First-principles data

CuLuO2 (#166), temperature: 300 by HSE06 hybrid DFT -> lattice contribution to the thermal conductivity at 300 K, maximum over all directions (Boltzmann transport, HSE06) 34.37 W m⁻¹ K⁻¹, average isotopically pure lattice thermal conductivity at 300 K (BTE, HSE06) 27.40 W m⁻¹ K⁻¹, HSE06-BTE ratio of four-phonon to total scattering for heat-conducting modes at T = 300 K 9.5 %, phonon mean free path at 50% cumulative lattice thermal conductivity at 300 K (BTE, HSE06) 224.8 nm, lattice thermal conductivity along the a axis at 300 K from the Boltzmann transport equation with HSE06 23.44 W m⁻¹ K⁻¹, b-axis lattice thermal conductivity at 300 K (HSE06, phonon BTE) 23.44 W m⁻¹ K⁻¹
AgAsGaP3Si2 (#1), temperature: 300, grain: 50 by HSE06 hybrid DFT -> lattice contribution to the thermal conductivity at 300 K, maximum over all directions (Boltzmann transport, HSE06) 14.53 W m⁻¹ K⁻¹, average isotopically pure lattice thermal conductivity at 300 K (BTE, HSE06) 13.76 W m⁻¹ K⁻¹, HSE06-BTE ratio of four-phonon to total scattering for heat-conducting modes at T = 300 K 7.4 %, phonon mean free path at 50% cumulative lattice thermal conductivity at 300 K (BTE, HSE06) 317.7 nm, lattice thermal conductivity along the a axis at 300 K from the Boltzmann transport equation with HSE06 14.48 W m⁻¹ K⁻¹, b-axis lattice thermal conductivity at 300 K (HSE06, phonon BTE) 14.39 W m⁻¹ K⁻¹